{"formula": "La2Rh4AgAs3", "sg": "P-4m2", "case": "neutral Rh vacancy (site 1 of 3), 30-atom cell", "xc": "r2SCAN+SOC", "electronic density of states near the Fermi level (within about 0.4 eV) [states/eV per atom]": 0.510}